Computed values

PBEsol run on Li2PbSe2 (P-3m1) finished: CBM effective mass = 0.23 m₀
PBEsol run on TaTiFe4 (F-43m) finished: mean atomic volume = 12.3 A^3/atom
r2SCAN run on Pb4SSe2Te (Cmmm) finished: calculated bandgap = 0.57 eV
PBEsol run on Ag2C4KN4Na (P2/m), external pressure of 8 GPa (remark: without LO-TO splitting) finished: top zone-centre optical mode = 2185 cm-1